First-principles data

crystal, symmetry, system, method, 50% thermal conductivity accumulation frequency [cm-1], 90% thermal conductivity accumulation frequency [cm-1]
cubic BaNbO3, -, at 600 K, r2SCAN, 88, 379
EuAl2S4, Cccm, at 300 K, r2SCAN, 91, 265
thiospinel CoRh2S4, Fd-3m, at 300 K, r2SCAN, 68, 114
rhombohedral Co2FeGeO6, R3, at 300 K, r2SCAN+U, 85, 192
ZnInAlTe2Se2, P1, at 300 K, r2SCAN+rVV10, 33, 66
gamma-Sn3N4, -, at 600 K, r2SCAN, 68, 177
tetragonal barium strontium sulfide (BaSr3S4), P4/mmm, at 300 K, r2SCAN+rVV10, 50, 119
SrSnS3, Cmcm, at 600 K, r2SCAN, 51, 146
trigonal yttrium fluoride (YF3), P-3c1, at 300 K, r2SCAN, 74, 214
orthorhombic calcium tin oxide (CaSn2O3), Pnma, at 300 K, r2SCAN+rVV10, 37, 131
rhombohedral YIn(BO3)2, R-3, at 600 K, r2SCAN, 80, 193
orthorhombic barium calcium silicide (Ba3CaSi2), Ibam, at 600 K, r2SCAN, 35, 143
triclinic In(SeO3)F, P-1, at 300 K, r2SCAN, 48, 177
monoclinic yttrium copper scandium telluride (YCu2ScTe4), P2/m, at 300 K, r2SCAN+rVV10, 30, 93
orthorhombic Sr-Ca-Sn compound SrCaSn, Pnma, at 300 K, r2SCAN, 44, 79
tetragonal FeSnSbO6, P42nm, at 300 K, r2SCAN+U, 84, 198